DFT results

SrCaMnO4 (space group I4mm), neutral Mn on the Sr site, 28-atom simulation cell by optB88-vdW => net spin magnetisation per cell 5 Bohr magnetons, maximum local spin moment 4.440 Bohr magnetons